{"compound": "half-Heusler VCoGe", "method": "GW (G0W0@PBE)", "theoretical electronic band gap [eV]": 0.95}
{"compound": "Ag3In", "space_group": "I4/mmm, tetragonal", "method": "DFT-HSE06", "theoretical electronic band gap [eV]": 0.00}